PET-OMat-S (machine-learned potential) predicts that a (010) slab of FeCo [P2<sub>1</sub>/m, no. 11] (9.9 Å slab) has a surface energy of 2.3 J/m2.
DFT-PBE gives the (10-10) surface of La2Pd4CdPb [P-3m1] (4.0 Å film) (remark: doubtful: it includes the strain energy of another functional's geometry) a surface energy of 1.1 J/m2.
DFT-PBE predicts that a (010) slab of Pt<sub>4</sub>Pd<sub>2</sub>Ge<sub>3</sub> [Amm2, no. 38] (5.8 Å slab) (remark: doubtful: it includes the strain energy of another functional's geometry) has a surface energy of 1.2 J/m2.
DFT (r2SCAN) gives a (111) slab of CaF2-type NiSi<sub>2</sub> (12.4 Å slab) a surface energy of 1.1 J/m2.
PET-OMat-S (machine-learned potential) predicts that a (010) slab of ordered Zr<sub>0.5</sub>Ti<sub>0.5</sub>O<sub>2</sub> [Pc, no. 7] (9.9 Å slab) has a surface energy of 0.6 J/m2.
DFT-PBE predicts that a (10-11) slab of In<sub>2</sub>Na [P6/mmm, no. 191] (8.3 Å slab) has a surface energy of 0.3 J/m2.
WC gives the Zn2AsBr (11-20) surface [R3m] (film thickness 4.0 Å) (remark: doubtful: it includes the strain energy of another functional's geometry) a surface energy of 0.3 J/m2.
PET-MAD-S 1.6 (machine-learned potential) predicts that a (11-20) slab of delafossite CuLaO<sub>2</sub> (3.8 Å slab) has a surface energy of 0.8 J/m2.
DFT-PBEsol gives the (0001) surface of rhombohedral Sb [R-3m] (3.7 Å film) a surface energy of 0.3 J/m2.
DFT-PBE gives a (010) slab of AlSc<sub>3</sub>Y<sub>2</sub>N<sub>6</sub> [C2/m, no. 12] (14.6 Å slab) a surface energy of 2.2 J/m2.
DFT (LDA) gives a (11-20) slab of InZnScO<sub>4</sub> [R3m, no. 160] (8.6 Å slab) (remark: doubtful: it includes the strain energy of another functional's geometry) a surface energy of 1.3 J/m2.
PET-OMAD-S+D3(BJ) (machine-learned potential) predicts that a (10-10) slab of wurtzite MgTe (16.0 Å slab) has a surface energy of 0.5 J/m2.